[r²SCAN] CaIr3Si2 (space group Imma): permittivity at 633 nm (ε1) = -0.47
[r²SCAN] CaAg2Au (space group Cmcm), 197Au Mössbauer spectrum: quadrupole splitting (Au) = 1.75 mm/s, field gradient Vzz (Au) = 16.4 ×10²¹ V/m², field gradient's asymmetry (Au) = 0.16